First-principles data

At the r²SCAN level, the monoclinic La2Tm3Ru2(100) surface (C2/c, no. 15) shows a work function Φ of 2.85 eV.
According to r2SCAN+rVV10, the orthorhombic PtAg2(051) surface (Immm, no. 71) has a work function Φ of 4.79 eV.
At the r²SCAN level, the AuCd-type MoPt(100) surface shows a work function Φ of 5.10 eV.
According to r²SCAN, the orthorhombic TiMoN2(100) surface (Pmm2, no. 25) has a work function Φ of 4.74 eV.
According to r²SCAN, the tetragonal Ni4Pd2In2N(112) surface (P4/mmm, no. 123) (NSP calculation) has a work function Φ of 4.75 eV.
According to r²SCAN, the CsCl-type PdBe(100) surface has a work function Φ of 4.40 eV.
According to r²SCAN, the tetragonal SmNi2As2(001) surface (I4/mmm, no. 139) (NSP calculation) has a work function Φ of 2.60 eV.
According to r2SCAN+rVV10, the hexagonal AcSi2(10-11) surface (P6/mmm, no. 191) has a work function Φ of 3.58 eV.
At the PBEsol level, the tetragonal Zr2N(100) surface (I41/amd, no. 141) shows a work function Φ of 3.15 eV.
According to r²SCAN, the (170) surface of CrNiB3 (Cmcm) has a work function Φ of 5.08 eV.
According to r²SCAN, the (2-1-12) surface of Ca2LaHf6N9 (P-31m) has a work function Φ of 1.63 eV.
According to LDA, the tetragonal ScTiPd2Sn2(110) surface (P-4m2, no. 115) has a work function Φ of 4.45 eV.
At the r²SCAN level, the hexagonal TiAs(10-12) surface (P63/mmc, no. 194) shows a work function Φ of 3.59 eV.
According to r²SCAN, the (100) surface of AcNi2Sb2 (P4/nmm) (no spin) has a work function Φ of 3.84 eV.
According to PBEsol, the hexagonal CaNi3B2(11-21) surface (P6/mmm, no. 191) (NSP calculation) has a work function Φ of 3.67 eV.
At the LDA level, the monoclinic Zr2ZnN(13-1) surface (C2/m, no. 12) shows a work function Φ of 3.57 eV.